First-principles data

1. (101)-oriented tetragonal Nb5W4Mo surface [P4/mmm, no. 123], 9.4 Å slab: HSE06 (remark: doubtful: it includes the strain energy of another functional's geometry) specific surface energy 3.5 J/m²
2. (010)-oriented monoclinic Sc5ZrSb6 surface [C2/m, no. 12], 18.4 Å slab: N12 (remark: doubtful: it includes the strain energy of another functional's geometry) specific surface energy 1.0 J/m²
3. (11-20)-oriented trigonal CdHgSSe surface [P3m1, no. 156], 10.6 Å slab: BEEF-vdW (remark: doubtful: it includes the strain energy of another functional's geometry) specific surface energy 0.2 J/m²
4. (100)-oriented orthorhombic Ba3Au4 surface [Immm, no. 71], 10.9 Å slab: r2SCAN specific surface energy 0.7 J/m²
5. (100)-oriented tetragonal Cd2HgSSe2 surface [I-4m2, no. 119], 8.5 Å slab: LDA (remark: doubtful: it includes the strain energy of another functional's geometry) specific surface energy 0.4 J/m²
6. (11-20)-oriented rhombohedral SnGe3 surface [R-3, no. 148], 5.2 Å slab: PBEsol specific surface energy 0.6 J/m²
7. (10-10)-oriented hexagonal AuBi surface [P63/mmc, no. 194], 4.0 Å slab: PBEsol specific surface energy 0.4 J/m²
8. (100)-oriented monoclinic IrAsTe surface [P21/c, no. 14], 12.4 Å slab: r2SCAN specific surface energy 0.7 J/m²
9. (101)-oriented tetragonal FeAu4 surface [I4/mmm, no. 139], 8.4 Å slab: PET-OMat-S (machine-learned potential) specific surface energy 1.0 J/m²
10. (100)-oriented orthorhombic Cd3Zn2SeTe4 surface [Imm2, no. 44], 8.8 Å slab: MS0 (remark: doubtful: it includes the strain energy of another functional's geometry) specific surface energy 0.2 J/m²
11. (100)-oriented orthorhombic Pb3CdS4 surface [Imm2, no. 44], 8.1 Å slab: optB88-vdW specific surface energy 0.4 J/m²
12. TaPd [P4/nmm], (100) surface, 4.9 Å film: HSE06 (remark: doubtful: it includes the strain energy of another functional's geometry) specific surface energy 2.7 J/m²
13. (110)-oriented tetragonal Ba2SrGa surface [P4/mmm, no. 123], 14.5 Å slab: HSE06 (remark: doubtful: it includes the strain energy of another functional's geometry) specific surface energy 0.4 J/m²
14. (001)-oriented monoclinic TiNb10 surface [C2/m, no. 12], 18.5 Å slab: HISS (remark: doubtful: it includes the strain energy of another functional's geometry) specific surface energy 2.7 J/m²
15. (001)-oriented monoclinic KInGe2O6 surface [C2/c, no. 15], 8.2 Å slab: LDA (remark: doubtful: it includes the strain energy of another functional's geometry) specific surface energy 1.3 J/m²
16. (10-10)-oriented hexagonal dizirconium silicide surface [P-62m, no. 189], 12.7 Å slab: HSE06 (remark: doubtful: it includes the strain energy of another functional's geometry) specific surface energy 2.1 J/m²
17. (11-20)-oriented trigonal LaAlSi2 surface [P-3m1, no. 164], 10.4 Å slab: PBEsol specific surface energy 1.1 J/m²
18. (11-20)-oriented hexagonal MgSc4C2S surface [P-6m2, no. 187], 5.0 Å slab: HSE06 (remark: doubtful: it includes the strain energy of another functional's geometry) specific surface energy 1.6 J/m²
19. (001)-oriented tetragonal Ba2AuO4 surface [I4/mmm, no. 139], 6.4 Å slab: PBEsol specific surface energy 0.5 J/m²
20. (010)-oriented orthorhombic Y3Ni2Si2 surface [Immm, no. 71], 10.1 Å slab: optPBE-vdW (remark: doubtful: it includes the strain energy of another functional's geometry) specific surface energy 1.6 J/m²
21. (11-20)-oriented trigonal SrAg2Te2 surface [P-3m1, no. 164], 11.6 Å slab: HSE06 specific surface energy 0.4 J/m²
22. (11-20)-oriented rhombohedral calcium nitride hydride surface [R-3m, no. 166], 10.6 Å slab: PET-OMat-S (machine-learned potential) specific surface energy 1.1 J/m²
23. Pt7Pd2 [P-31m], (0001) surface, 13.5 Å film: HSE06 (remark: doubtful: it includes the strain energy of another functional's geometry) specific surface energy 1.5 J/m²
24. CrAl4 [I4/m], (100) surface, 9.7 Å film: r2SCAN (remark: doubtful) specific surface energy 1.5 J/m²
25. (10-10)-oriented hexagonal Mg3Pt2PdGa3 surface [P-62m, no. 189], 12.0 Å slab: r2SCAN+D3(BJ)-ATM (remark: doubtful: it includes the strain energy of another functional's geometry) specific surface energy 1.5 J/m²
26. (10-10)-oriented rhombohedral Sc4IrCu2Al surface [R-3m, no. 166], 6.6 Å slab: HSE06 (remark: doubtful: it includes the strain energy of another functional's geometry) specific surface energy 1.6 J/m²
27. (100)-oriented orthorhombic CdHgZn3Se5 surface [Imm2, no. 44], 8.2 Å slab: SevenNet-l3i5 (machine-learned potential) specific surface energy 0.3 J/m²
28. PbBiO2Cl [Cmcm], (110) surface, 15.3 Å film: PBEsol specific surface energy 0.4 J/m²
29. SrZnO2 [Pnma], (010) surface, 5.0 Å film: PBEsol specific surface energy 1.5 J/m²
30. (100)-oriented tetragonal MgLaPd2Zn surface [I-4m2, no. 119], 6.0 Å slab: SOGGA (remark: doubtful: it includes the strain energy of another functional's geometry) specific surface energy 1.2 J/m²
31. (010)-oriented orthorhombic Fe2Pt3 surface [Fdd2, no. 43], 6.5 Å slab: PBEsol specific surface energy 2.5 J/m²
32. (010)-oriented monoclinic Sc3TaNb2C6 surface [C2/m, no. 12], 9.5 Å slab: r2SCAN specific surface energy 3.1 J/m²